Simulation summary

compound, symmetry, case, functional, remark, net spin moment of the cell [μB], largest spin moment on one atom [μB]
Rb2Al2As2O7, Imm2, "substitutional nitrogen on the oxygen site (N_{O}) (3-fold site), 14.3% N doping", r²SCAN+D3(BJ), -, 1, 0.566
ordered Ga0.25Al0.75N, P-43m, "substitutional lead on the aluminum site (Pb_{Al}), 1/12 substitution", DFT (LDA), -, 0.926, 0.163
ε-FeSi, P213, "substitutional cobalt on the iron site (Co_{Fe}), 12.5% Co doping", DFT (PBEsol), -, 1.003, 0.202
Cu2InAlO4, R-3m, "neutral missing indium atom (v_{In}), supercell of 32 atoms", DFT (PBEsol), -, 3, 0.218
vacancy-ordered double perovskite Rb2SnCl6, Fm-3m, "substitutional gallium on the tin site (Ga_{Sn}), 1/4 substitution", DFT (PBE), "doubtful: the moment doesn't fit the electron count, so bands are partly filled on this k-mesh", 0.510, 0.031
zinc-blende MgSe, F-43m, "In substituting for Mg, 1 in 27", DFT (PBEsol), doubtful, 0.353, 0.063
Si2N2O, Cmc21, "neutral missing silicon atom (v_{Si}), supercell of 30 atoms", DFT (PBE), -, 4, 0.353
ScZnInO4, R3m, "Ti substituting for Sc, 1 in 4", DFT (LDA), doubtful, 0.249, 0.092
Sc4GaAl3N8, Pm, "neutral missing nitrogen atom (v_{N}) (next to 2 Ga and 4 Sc), supercell of 32 atoms", DFT (r2SCAN), "doubtful: the moment doesn't fit the electron count, so bands are partly filled on this k-mesh", 0.720, 0.096
ZnCdGaAl3O8, R3m, "neutral antisite cadmium on the aluminum sublattice (Cd_{Al}), supercell of 28 atoms", DFT (PBEsol), doubtful, 0.107, 0.016
ordered GaAs0.75P0.25, P-43m, "neutral interstitial hydrogen (H_{i}), supercell of 32 atoms", DFT (PBEsol), "doubtful: the moment doesn't fit the electron count, so bands are partly filled on this k-mesh", 0.636, 0.099
InGa3TeSe3, P3m1, "substitutional cadmium on the indium site (Cd_{In}), 1/4 substitution", hybrid DFT (HSE06), doubtful, 0.000, 0.000